Relaxed structures from a DFT study of a Ga vacancy near the interface of Si3N4 on the polar faces of Al0.25Ga0.75N

They can include metastable forms and reference structures, such as a clean host or a free molecule. Learned potentials proposed many of the starting structures, and made any amorphous part.

A periodic cell (Al40Ga109H42N292Si100, charge -3), relaxed in HSE06:
583
Lattice="11.0371 11.4701 0 -11.9201 11.4701 0 -0.3003 -0.2072 23.7841" pbc="T T T"
H -4.181 10.318 0.023
H 7.27 10.308 0.002
N 0.043 6.632 0.535
N -1.718 12.67 0.471
N 9.757 12.672 0.465
N -0.399 18.103 0.523
N -2.303 4.411 0.678
N -2.747 15.88 0.667
N 0.754 3.521 0.837
N -0.913 9.682 0.833
N -7.172 11.076 0.77
N 4.306 11.075 0.767
N -4.927 13.45 0.79
N 6.551 13.45 0.793
N -8.086 14.185 0.832
N 3.391 14.185 0.834
N 0.312 14.993 0.831
N -5.828 16.496 0.762
N 5.652 16.496 0.767
N 1.687 20.37 0.827
N -1.357 21.149 0.814
N -3.17 7.374 0.924
N -6.232 8.041 0.916
N 5.244 8.038 0.911
N 2.126 8.9 0.852
N -10.283 11.886 0.926
N 2.662 17.275 0.93
N -3.609 18.844 0.907
N 3.105 5.805 0.956
N -4.005 10.421 1.009
N 7.467 10.418 0.983
N 1.197 11.887 0.951
Ga -1.335 7.858 1.345
Al -2.224 10.972 1.329
Al 9.25 10.958 1.321
Ga -3.181 13.979 1.258
Ga 8.301 13.962 1.259
Al 0.407 1.667 1.365
Ga -0.524 4.867 1.403
Ga 1.796 7.049 1.385
Al 0.843 10.192 1.432
Ga -5.382 11.749 1.432
Ga 6.107 11.741 1.433
Ga -8.567 12.36 1.447
Ga 2.922 12.364 1.445
Al -0.031 13.153 1.364
Ga -6.227 14.663 1.409
Ga 5.248 14.657 1.409
Ga -0.968 16.35 1.403
Ga 1.349 18.522 1.387
Ga -1.776 19.332 1.371
Al 0.397 21.658 1.421
Ga 2.585 4.095 1.469
Ga -3.643 5.573 1.451
Al 4.769 6.268 1.467
Ga -7.585 9.327 1.502
Ga 3.91 9.327 1.504
Ga 2.138 15.576 1.468
Ga -4.078 17.052 1.454
Al 4.315 17.739 1.46
Ga -4.493 8.631 1.553
Ga 6.997 8.627 1.552
N -2.249 10.935 3.24
N 9.213 10.945 3.211
N 0.36 1.748 3.273
N -2.686 2.518 3.255
N -0.511 4.844 3.311
N -1.372 7.839 3.3
N 0.862 10.076 3.334
N -0.081 13.226 3.273
N -3.129 13.98 3.252
N -0.963 16.312 3.293
N 1.303 18.587 3.35
N -1.813 19.308 3.296
N 0.438 21.544 3.305
N 2.577 4.054 3.409
N -3.65 5.548 3.369
N -6.65 6.329 3.373
N 4.828 6.328 3.38
N 1.736 7.11 3.376
N 6.943 8.628 3.436
N -7.571 9.323 3.42
N 3.896 9.324 3.422
N -5.392 11.676 3.374
N 6.082 11.682 3.371
N -8.427 12.423 3.382
N 3.05 12.428 3.386
N -6.257 14.79 3.357
N 5.22 14.793 3.36
N 2.131 15.531 3.408
N -4.092 17.009 3.353
N -4.526 8.613 3.457
Al 3.051 5.827 3.937
Ga -0.929 9.648 3.939
Ga -10.239 11.891 3.948
Ga 1.244 11.922 3.928
Ga -1.82 12.718 3.948
Ga -4.919 13.487 3.94
Ga 6.558 13.481 3.94
Al 2.587 17.311 3.947
Ga 0.806 3.505 3.975
Ga -2.273 4.281 3.959
Ga -0.027 6.602 4
Ga -3.147 7.341 3.986
Al -6.265 8.078 4.021
Al 5.234 8.082 4.034
Al 2.145 8.854 4.005
Ga -4.026 10.437 3.977
Ga 7.463 10.428 3.98
Ga -7.137 11.141 4.042
Ga 4.349 11.144 4.043
Ga 9.657 12.687 3.96
Ga -8.012 14.219 3.998
Ga 3.455 14.233 3.998
Ga 0.347 15.011 3.983
Ga -2.714 15.771 3.96
Al -5.814 16.531 3.994
Al 5.645 16.528 3.981
Al 1.69 20.318 4.001
Ga -1.37 21.106 3.991
Ga -0.486 18.09 4.077
Ga -3.57 18.823 4.056
N -1.342 21.304 5.825
N -1.401 1.265 5.901
N 0.777 3.543 5.925
N -2.224 4.314 5.906
N -5.353 5.041 5.864
N 2.997 5.839 5.856
N -0.029 6.557 5.949
N -3.14 7.363 5.92
N -6.274 8.131 5.899
N 5.147 8.141 5.901
N -9.297 8.849 5.894
N 2.152 8.85 5.904
N -0.945 9.646 5.889
N -4.053 10.452 5.927
N 7.409 10.465 5.922
N -10.194 11.947 5.903
N 1.256 11.913 5.897
N -1.825 12.685 5.899
N -4.93 13.418 5.907
N 6.54 13.435 5.908
N -8.022 14.215 5.936
N 3.452 14.222 5.936
N 0.339 14.958 5.929
N -2.669 15.751 5.901
N -5.835 16.477 5.87
N 2.615 17.308 5.859
N -0.303 17.861 5.898
N -3.768 18.781 5.885
N -7.101 11.127 5.991
N 4.362 11.135 5.992
Ga 0.38 1.712 6.547
Ga -2.718 2.503 6.517
Ga 2.574 4.044 6.521
Al -0.491 4.795 6.526
Ga -3.598 5.559 6.503
Ga -6.689 6.319 6.524
Ga 4.795 6.323 6.507
Al 1.729 7.089 6.495
Ga -1.363 7.87 6.538
Ga -4.503 8.645 6.51
Ga 7.001 8.622 6.499
Al -7.595 9.359 6.525
Al 3.888 9.366 6.528
Ga -2.269 10.916 6.547
Ga 9.233 10.874 6.531
Al -5.372 11.681 6.536
Al 6.113 11.677 6.534
Ga -3.154 13.979 6.514
Ga -6.252 14.725 6.538
Ga 5.223 14.731 6.535
Ga 2.111 15.537 6.515
Al -0.922 16.29 6.511
Ga -4.03 17.061 6.495
Al 1.259 18.547 6.48
Ga 0.344 21.582 6.535
Ga 0.831 10.14 6.552
Ga -8.465 12.432 6.569
Ga 3.011 12.438 6.565
Ga -0.054 13.192 6.563
N -0.486 4.792 8.425
N -3.647 5.557 8.442
N 1.726 7.094 8.387
N -7.548 9.33 8.42
N 3.912 9.334 8.423
N -5.38 11.683 8.443
N 6.09 11.693 8.443
N -0.927 16.245 8.424
N -4.095 17.015 8.442
N 1.308 18.567 8.383
N 0.419 1.704 8.532
N -2.726 2.515 8.464
N 2.614 4.007 8.487
N -6.638 6.316 8.486
N 4.826 6.315 8.478
N -1.371 7.909 8.482
N -4.528 8.626 8.457
N 6.93 8.639 8.456
N -10.614 10.205 8.524
N 0.844 10.188 8.528
N -2.267 10.911 8.501
N 9.204 10.938 8.498
N -8.487 12.475 8.537
N 2.979 12.472 8.532
N -0.024 13.159 8.538
N -3.162 13.966 8.461
N -6.288 14.749 8.502
N 5.189 14.758 8.497
N 2.17 15.478 8.485
N -1.808 19.406 8.748
Ga -2.278 4.31 9.032
Ga -0.035 6.6 9.027
Ga -3.165 7.36 9.02
Al -6.257 8.09 9.03
Al 5.231 8.092 9.021
Ga -2.717 15.795 9.019
Al -5.801 16.507 9.043
Ga -0.504 18.107 8.959
Ga -3.566 18.85 8.961
Ga -1.392 1.233 9.1
Ga 0.847 3.509 9.123
Al -5.37 5.034 9.053
Ga 3.031 5.814 9.085
Ga -9.339 8.855 9.097
Ga 2.155 8.856 9.11
Ga -4.052 10.409 9.085
Ga 7.438 10.401 9.072
Ga -7.17 11.13 9.061
Ga 4.314 11.135 9.062
Ga -1.832 12.709 9.107
Ga -4.935 13.471 9.089
Ga 6.54 13.468 9.09
Al -8.018 14.227 9.103
Al 3.451 14.233 9.098
Ga 0.394 14.994 9.12
Ga 2.573 17.292 9.083
Ga -1.361 21.152 9.139
Ga -0.92 9.693 9.19
Al -10.2 11.919 9.162
Al 1.276 11.924 9.169
N -3.135 7.381 10.932
N -6.263 8.085 10.923
N 5.196 8.085 10.918
N -5.803 16.463 10.946
N -0.424 18.074 10.949
N -3.628 18.832 10.926
N -2.281 4.315 10.961
N -5.344 5 10.95
N 2.961 5.841 11.039
N -0.019 6.642 10.955
N -7.21 11.045 11.009
N 4.264 11.047 11.009
N -8.019 14.235 11.009
N 3.463 14.233 11.004
N -2.726 15.775 10.955
N 2.538 17.307 11.04
N -1.409 1.306 11.055
N 0.821 3.501 11.127
N -9.301 8.807 11.082
N 2.172 8.805 11.084
N -4.046 10.407 11.053
N 7.431 10.413 11.051
N -10.22 11.933 11.102
N 1.25 11.917 11.098
N -1.851 12.761 11.057
N -4.882 13.444 11.068
N 6.597 13.451 11.068
N 0.383 14.953 11.131
N -0.923 9.752 11.215
N -1.352 21.254 11.243
Ga -0.507 4.862 11.523
Ga 4.785 6.272 11.548
Ga 6.981 8.589 11.549
Ga -0.947 16.337 11.507
Ga -1.825 19.359 11.474
Al 0.355 1.709 11.639
Al -2.69 2.575 11.577
Ga -3.616 5.618 11.582
Ga -6.694 6.269 11.553
Ga -1.381 7.899 11.604
Ga -4.498 8.595 11.566
Al -7.561 9.261 11.594
Al 3.924 9.264 11.594
Ga -5.454 11.635 11.588
Ga 6.031 11.631 11.587
Al -0.086 13.178 11.643
Al -3.133 14.051 11.572
Ga -6.249 14.701 11.618
Ga 5.228 14.697 11.62
Ga -4.063 17.09 11.568
Al 1.67 7.07 11.674
Ga -2.348 11.028 11.749
Ga 9.148 11.016 11.728
Ga -8.438 12.437 11.698
Ga 3.04 12.438 11.701
Al 1.225 18.535 11.665
Ga 2.604 4.058 11.774
Ga 2.158 15.53 11.77
Ga -10.554 10.114 11.854
Ga 0.941 10.118 11.861
H 0.24 1.539 13.225
H -0.206 12.969 13.225
H -8.136 12.613 13.297
H 3.287 12.602 13.292
N -2.543 2.947 13.39
N -5.826 11.479 13.424
N 5.648 11.495 13.425
N -2.984 14.411 13.384
N -1.132 16.661 13.45
N -1.939 19.271 13.436
N -0.683 5.199 13.456
N -3.401 5.768 13.501
N -6.465 6.099 13.457
N 4.998 6.105 13.455
N -1.492 7.812 13.5
N -4.503 8.275 13.457
N 6.967 8.284 13.453
N -3.859 17.232 13.499
N 0.95 18.623 13.55
N 1.387 7.155 13.552
N -7.424 8.68 13.559
N 4.049 8.687 13.558
N 2.945 4.277 13.659
N -6.353 14.61 13.733
N 5.124 14.61 13.734
N 2.506 15.746 13.657
N -9.893 9.835 13.826
N 1.567 9.831 13.821
N -2.907 11.476 13.814
N 8.566 11.488 13.822
H -0.018 4.535 13.876
Si -2.327 4.564 13.929
H -7.219 9.615 13.943
H 4.258 9.621 13.942
H -5.383 14.861 13.948
H 6.095 14.86 13.947
Si -2.774 16.037 13.918
H -0.466 16.002 13.868
Si -3.088 7.408 14.008
Si -5.996 7.611 14.04
Si 5.486 7.614 14.035
Si -3.523 18.883 13.97
Si -0.22 6.839 14.114
Si -0.674 18.316 14.076
Si -7.373 16.122 14.209
Si 4.104 16.121 14.211
H 0.446 2.655 14.301
Si 2.38 8.347 14.312
H 0.007 14.118 14.299
Si 1.934 19.813 14.31
H -2.168 10.984 14.363
H 9.307 10.984 14.354
Si -6.337 12.815 14.43
Si 5.155 12.824 14.445
Si -4.53 11.198 14.491
Si 6.947 11.199 14.487
Si -3.091 13.198 14.566
Si 8.391 13.194 14.569
N 0.553 3.389 15.014
N 0.113 14.85 15.011
Si 2.172 3.906 15.123
Si -10.577 10.604 15.111
Si 0.895 10.604 15.114
N -4.674 12.86 15.145
Si 1.728 15.377 15.119
N 6.806 12.866 15.153
N -10.396 12.278 15.381
N 1.083 12.274 15.385
N -0.808 10.654 15.536
N -1.244 22.124 15.533
N -2.273 4.322 15.599
N -2.723 15.783 15.59
N -3.02 7.856 15.717
N -8.557 14.214 15.71
N 2.922 14.216 15.709
N -3.456 19.336 15.693
N -1.384 1.841 15.771
N -5.794 7.655 15.755
N 5.682 7.656 15.752
N -4.895 10.183 15.792
N 6.578 10.185 15.787
N -7.269 11.941 15.77
N 4.211 11.946 15.772
N -1.828 13.308 15.768
N -0.836 18.266 15.847
N -0.392 6.791 15.869
N -7.227 16.308 15.945
N 4.252 16.309 15.947
Si -0.864 3.46 16.025
N -8.675 8.047 16.011
N 2.802 8.049 16.009
Si -1.309 14.931 16.016
Si -0.099 0.811 16.131
Si -0.543 12.283 16.134
Si -8.9 12.652 16.145
Si 2.58 12.655 16.145
H -2.429 5.116 16.202
H -2.879 16.58 16.19
N 1.497 16.724 16.25
N 1.94 5.255 16.255
Si -4.451 8.593 16.289
Si 7.033 8.593 16.273
Si -1.677 7.585 16.75
Si -7.111 7.933 16.746
Si 4.37 7.935 16.744
Si -2.12 19.058 16.728
N -10.194 10.032 16.756
N 1.279 10.024 16.755
Si -6.216 10.871 16.775
Si 5.263 10.871 16.773
Si -7.392 14.818 16.837
Si 4.084 14.82 16.839
H -5.521 13.522 16.913
H 5.958 13.526 16.917
Si 0.486 5.753 17.006
Si 0.039 17.232 16.987
Si 3.435 5.398 17.053
Si 2.989 16.87 17.053
Si -0.37 10.205 17.154
Si -0.808 21.675 17.151
Si -8.973 9.162 17.445
Si 2.506 9.162 17.445
N -7.239 9.579 17.38
N 4.237 9.58 17.378
N -0.416 4.218 17.469
N -0.86 15.69 17.457
N -6.238 13.832 17.574
N 5.24 13.836 17.577
H -4.669 6.056 17.698
H -5.112 17.527 17.685
N -1.184 8.919 17.791
N -9.334 12.832 17.79
N 2.145 12.833 17.79
N -1.626 20.389 17.781
N -0.148 0.321 17.859
N -2.079 6.436 17.947
N 4.047 6.707 17.95
N -0.591 11.79 17.862
N -2.522 17.909 17.93
N -4.401 8.774 18.007
N 7.079 8.775 17.995
N -5.081 11.598 18.032
N 6.397 11.599 18.029
N 3.608 18.176 17.951
N 3.492 4.011 18.059
N 3.048 15.483 18.06
H -9.896 12.099 18.192
H 1.584 12.099 18.192
N 0.6 6.75 18.44
N 0.159 18.223 18.427
H -3.176 13.618 18.521
H 8.303 13.618 18.523
Si -3.991 17.47 18.639
Si -3.55 5.999 18.653
Si -4.117 10.367 18.73
Si 7.363 10.367 18.722
Si -9.246 14.206 18.797
Si 2.228 14.208 18.797
Si -1.419 3.896 18.907
Si -1.862 15.369 18.895
N -1.83 2.215 18.979
Si -6.022 12.76 19.007
Si 5.457 12.759 19.006
N -2.272 13.686 18.976
N -3.125 4.436 19.202
Si -0.912 6.518 19.23
N -9.371 8.847 19.183
N 2.106 8.848 19.184
N -3.569 15.907 19.189
Si -1.354 17.99 19.214
Si -1.115 0.69 19.277
N 8.972 10.678 19.347
Si -1.558 12.163 19.279
N -2.506 10.679 19.353
Si -1.375 9.303 19.489
Si -1.818 20.771 19.479
Si -4.981 8.131 19.57
Si 6.5 8.132 19.56
Si 4.272 6.284 19.669
Si 3.826 17.754 19.669
N 1.302 3.037 19.825
Si 1.6 7.269 19.788
N -6.943 11.412 19.808
N 4.533 11.416 19.805
N 0.854 14.505 19.822
Si 1.154 18.738 19.782
N -0.548 4.983 19.932
N -0.992 16.455 19.919
N -8.101 13.767 19.974
N 3.37 13.772 19.979
N -6.501 16.381 20.02
N 4.978 16.382 20.026
N 2.561 5.866 20.126
N -3.983 6.867 20.102
N -6.587 7.931 20.119
N 4.894 7.932 20.114
N 2.116 17.335 20.12
N -4.424 18.336 20.089
N -1.585 7.78 20.171
N -4.841 9.759 20.17
N 6.635 9.761 20.161
N -5.523 13.964 20.217
N 5.952 13.962 20.22
N -2.026 19.248 20.159
Si -4.376 4.061 20.298
Si -4.817 15.535 20.291
N -0.028 9.895 20.436
Si -9.762 10.066 20.42
Si 1.718 10.068 20.422
N -9.783 11.794 20.358
N 1.695 11.795 20.358
N -0.471 21.366 20.426
Si 1.124 4.662 20.472
Si 0.675 16.133 20.466
Si 4.783 9.75 20.647
Si -7.026 14.843 20.612
Si 4.45 14.844 20.614
Si -6.698 9.749 20.652
Si -8.15 12.206 20.655
Si 3.327 12.209 20.655
Si 1.127 1.604 20.908
H -0.384 10.711 20.949
Si 0.684 13.076 20.907
H -0.829 22.175 20.947
N -0.49 0.94 20.997
N -0.932 12.407 20.997
Si -2.788 7.377 21.323
H 0.147 8.223 21.35
Si -3.228 18.844 21.312
H -0.298 19.69 21.341
N 0.693 7.364 21.399
N 0.25 18.833 21.39
N -8.339 9.896 21.513
N 3.14 9.895 21.512
Si -4.22 10.097 21.77
Si 7.263 10.098 21.76
N -4.131 4.326 22.034
N -3.547 11.749 22.023
N 7.932 11.753 22.011
N -4.574 15.797 22.026
N 0.77 4.83 22.183
N -1.935 6.032 22.212
N -3.282 8.746 22.171
N 8.2 8.749 22.151
N 5.53 10.157 22.242
N 0.324 16.299 22.174
N -2.377 17.499 22.199
N -5.951 10.154 22.25
N -7.852 12.414 22.329
N 3.625 12.414 22.329
N -7.413 15.115 22.265
N 4.067 15.114 22.268
Si -1.668 1.255 22.389
N 1.67 2.304 22.39
N -1.369 3.038 22.38
H -6.013 6.134 22.393
H 5.464 6.134 22.386
H -4.347 12.292 22.363
H 7.131 12.292 22.357
Si -2.109 12.727 22.39
N 1.228 13.772 22.39
N -1.811 14.504 22.376
Si -0.169 6.24 22.502
Si -0.612 17.712 22.502
Si -2.521 4.404 22.695
Si -2.964 15.877 22.689
Si -7.429 10.832 22.811
Si 4.053 10.832 22.808
Si -6.157 16.219 22.8
Si 5.321 16.217 22.803
Si 0.369 3.349 22.902
Si -8.497 13.884 22.901
Si 2.979 13.884 22.901
Si -0.074 14.822 22.899
H 1.894 8.68 23.616
H -1.259 9.458 23.596
H 1.461 20.145 23.593
H -1.707 20.912 23.578
H -3.524 7.326 23.7
H -6.504 7.883 23.681
H 4.97 7.876 23.676
H -3.956 18.793 23.684
